First-principles data

BLYP run on NbSi2Zr (P2_1/m) finished: D(E) averaged from about 0.2 eV below to about 0.2 eV above EF = 0.481 states/eV per atom
PBEsol run on Ce2NiSi3 (P-6m2), -1.5% uniaxial deformation along [11-20] (remark: doubtful) finished: D(E) averaged from about 0.2 eV below to about 0.2 eV above EF = 1.038 states/eV per atom
PBEsol run on Ag3H4LiPt2 (C2) finished: D(E) averaged from about 0.2 eV below to about 0.2 eV above EF = 0.125 states/eV per atom
PBEsol run on HfN5Nb4 (Immm) finished: D(E) averaged from about 0.2 eV below to about 0.2 eV above EF = 0.346 states/eV per atom
LDA run on GeIn2PW2 (Amm2) finished: D(E) averaged from about 0.2 eV below to about 0.2 eV above EF = 0.462 states/eV per atom
PBE run on CoP2Zr (P4/nmm), +2% uniaxial deformation along [001] finished: D(E) averaged from about 0.2 eV below to about 0.2 eV above EF = 0.610 states/eV per atom, elastic strain energy = 3.605 meV/atom, applied uniaxial stress (σ > 0 for tension) = 4.147 GPa
PBEsol run on YInN2 (P4/mmm), +2% uniaxial strain along [110], other dimensions held (remark: doubtful) finished: D(E) averaged from about 0.2 eV below to about 0.2 eV above EF = 0.044 states/eV per atom
rev-vdW-DF2 run on BInNP (P3m1) finished: D(E) averaged from about 0.2 eV below to about 0.2 eV above EF = 0.375 states/eV per atom
PBEsol run on GeSb2Te4 (R-3m) (remark: doubtful) finished: D(E) averaged from about 0.2 eV below to about 0.2 eV above EF = 0.322 states/eV per atom
WC run on Al2Co2Ni (P3m1) finished: D(E) averaged from about 0.2 eV below to about 0.2 eV above EF = 1.214 states/eV per atom, degree of spin polarisation around EF = -55.64 %, highest spin magnetic moment among all atomic sites = 1.145 Bohr magnetons
PBE run on silver monoxide (AgO) (P4_2/mmc) finished: D(E) averaged from about 0.2 eV below to about 0.2 eV above EF = 0.449 states/eV per atom, mean carrier speed at the Fermi energy = 3.526 10⁵ m/s
PBE run on Al2Cu3Pt3 (R-3m), constrained to the Ag3Cu3Al2 lattice finished: D(E) averaged from about 0.2 eV below to about 0.2 eV above EF = 0.378 states/eV per atom
LAK run on HfP2Sr (R-3m) finished: D(E) averaged from about 0.2 eV below to about 0.2 eV above EF = 0.077 states/eV per atom
PBEsol run on AlGaNSb (Pmc2_1) (remark: doubtful) finished: D(E) averaged from about 0.2 eV below to about 0.2 eV above EF = 0.370 states/eV per atom
LDA run on InZn3 (Pm-3m) finished: D(E) averaged from about 0.2 eV below to about 0.2 eV above EF = 0.275 states/eV per atom, mean carrier speed at the Fermi energy = 15.92 10⁵ m/s
r2SCAN run on H5Nb (I4/m) finished: D(E) averaged from about 0.2 eV below to about 0.2 eV above EF = 0.289 states/eV per atom
SCAN run on Bi2InTl (P4/mmm) finished: D(E) averaged from about 0.2 eV below to about 0.2 eV above EF = 0.492 states/eV per atom
r2SCAN+D3(BJ) run on Cu3Ti-type Cu3Sn finished: D(E) averaged from about 0.2 eV below to about 0.2 eV above EF = 0.255 states/eV per atom
LDA run on GeSSe (P-3m1) finished: D(E) averaged from about 0.2 eV below to about 0.2 eV above EF = 0.226 states/eV per atom, Voigt–Reuss–Hill shear modulus = 21.30 GPa, Young's modulus (Voigt–Reuss–Hill average) = 54.79 GPa, elastic modulus C11 = 134.8 GPa, elastic modulus C12 = 55.18 GPa, elastic modulus C13 = 19.28 GPa
PBE run on bcc nickel (remark: doubtful) finished: D(E) averaged from about 0.2 eV below to about 0.2 eV above EF = 1.641 states/eV per atom
PBE+D3(BJ) run on S4SnTa (P2/m), constrained to the TaPtS4 lattice finished: D(E) averaged from about 0.2 eV below to about 0.2 eV above EF = 0.378 states/eV per atom
rev-vdW-DF2 run on BiCd6Ga (R-3m) finished: D(E) averaged from about 0.2 eV below to about 0.2 eV above EF = 0.394 states/eV per atom
PBE+D3 run on AuGaTe2 (R-3m), at 4 GPa finished: D(E) averaged from about 0.2 eV below to about 0.2 eV above EF = 0.457 states/eV per atom, mean carrier speed at the Fermi energy = 8.993 10⁵ m/s
PBEsol run on GeNiRuSi (P4mm) finished: D(E) averaged from about 0.2 eV below to about 0.2 eV above EF = 0.345 states/eV per atom, unscreened plasma energy averaged over polarisation directions = 4.841 eV, free-carrier plasma energy in the ab plane = 5.176 eV, c-axis Drude plasma frequency = 4.090 eV, directionally averaged resistivity–mean free path product = 12.64 10⁻¹⁶ Ω m², resistivity–mean free path product in the basal plane = 11.25 10⁻¹⁶ Ω m²